Calculated properties

Task: estimate the GGA-PBEsol result for Rh2CaO4 in Cmcm.
Answer: magnetization M 0.00 μ_B/atom

Task: estimate the r2SCAN+rVV10 result for chalcostibite copper antimony disulfide.
Answer: mass density 5.04 g/cc, signed distance to the hull of all other phases (positive above) 2 meV atom⁻¹ and crystal binding energy relative to isolated atoms 3.58 eV/atom
In experiments on CuSbS2 (Pnma), the density is 4.95 g/cm³ (chalcostibite).

Q: What does r2SCAN+rVV10 give for La2Sr2O5 in R-3m?
A: The shear modulus G is 36 GPa and the Young modulus is 96 GPa.

Q: What does RPBE give for In6Ir3Te in Fmm2?
A: The DFT-RPBE adsorption energy of atomic oxygen minus that of CO is 2.61 eV.